compound  system  functional  remark  E$_{surf}$ (mean of both faces, relative to the crystal and free O2 at 0 K) [J m-2]  E$_{rel}$ w.r.t. monoclinic P21/c bulk and O$_{2}$(g) at 0 K [meV per cation]  ΔE$_{bulk}$ of the parent phase relative to the m-phase (P21/c) [meV per cation]  peroxide formation energy per added O, referenced to the clean slab and O$_{2}$ (negative = exothermic) [eV]  absolute vacuum-level difference between the two surfaces [eV]
unsupported (100) nanosheet comprising 6 cationic layers of antipolar Pbca-HfO$_{2}$  planes indexed in a 10.0 Å × 5.2 Å × 5.0 Å cell, peroxide-type O adatom coverage of 1 per 26 Å² cell on each face  r2SCAN on r2SCAN+rVV10 geometries  not checked against measurements  2.17  637.1  44.1  0.092  0.00